Ho5Ni2Bi [No. 140]
functional: DFT-r2SCAN
zz component of the Ni electric-field-gradient tensor in its principal axis system: -2.83 ×10²¹ V/m²
asymmetry parameter η of the Ni EFG tensor: 0.97
Ni quadrupolar coupling constant CQ (absolute value): 11.1 MHz
highest NQR transition frequency for Ni: 6.33 MHz
zz component of the Bi electric-field-gradient tensor in its principal axis system: 1.68 ×10²¹ V/m²
asymmetry parameter η of the Bi EFG tensor: 0.00

Cs2AgAuBr2Cl4 [No. 139]
functional: DFT-HSE06
calculated bandgap energy: 0.99 eV